Computed values

With HSE, we obtain for Ga$_{2}$MnPoO$_{8}$ in Cmmm a computed bandgap energy of 1.3 eV.
Calculations on Sn$_{6}$SiO$_{8}$ in F-43m with HSE yield a computed bandgap energy of 2.2 eV.